Task: estimate the DFT-r2SCAN result for Hf₂ZnN (R-3m) (+1.2% biaxial strain in the (0001) plane).
Answer: ε⊥ (normal to the (0001) plane) -0.978 %

Task: estimate the DFT-r2SCAN result for Lu₂Nb₂S₃O₅ (P1).
Answer: ΔEf -2.59 eV per atom